Simulation summary

At the r2SCAN level, Ta2Mo2C3 (No. 166) shows a calculated density of 11.86 g/cm³, a cohesive energy of 7.58 eV per atom and a N(E_F) of 0.303 per eV per atom.
At the r2SCAN+rVV10 level, Y3RuSb6 (No. 166) shows a V/N of 27.5 Å³ per atom.
At the r2SCAN+rVV10 level, LaTm4OsTe4 (No. 139) shows a calculated density of 9.14 g/cm³, a decomposition energy (negative if stable) of 166 meV per atom and a N(E_F) of 0.47 per eV per atom.
At the r2SCAN level, the V2PdAu2 (001) surface (No. 71) shows a γ_surf of 1.43 J/m2.
According to spin-polarised G₀W₀@HSE06, ZnVO3 (No. 15) has a separation between the conduction band edge and the lowest unoccupied d level in G₀W₀ starting from HSE06 of 0.00 eV.
At the r2SCAN level, MnFe3Al8 (No. 136) shows a largest atom-resolved magnetic moment of 2.40 μ_B, a μ_0M of 0.00 T, a magnitude of the spin polarization at the Fermi level of 0.00 % and a FM stabilisation energy against the most favourable competing order of -14 meV per magnetic atom.
At the HSE06 level, Ca6Mg3Al (No. 11) shows a computed bandgap of 0.00 eV.
According to r2SCAN, the Fe3Ni (10-10) surface (No. 194) (remark: perhaps lowered by a distortion) has a γ_surf of 2.13 J/m2.